DFT results

[PBE0-D4//rev-vdW-DF2] solid Hf(C6H6NO)2(OiPr)2 (C6H6NO has SMILES Cc1cccc([O-])n1), hypothetical P21/c molecular crystal with 8 formula units in the primitive cell, packing taken from the Ti analog (remark: the same calculation in rev-vdW-DF2 missed its lab check on differences between like compounds): vibrationless sublimation energy Δ_subE at 0 K = 120.1 kJ/mol, ΔH_sub(298 K) estimated as ΔE_static − 2RT = 115.1 kJ/mol, D4 London dispersion contribution to the sublimation energy (no vibrations) = 126.1 kJ/mol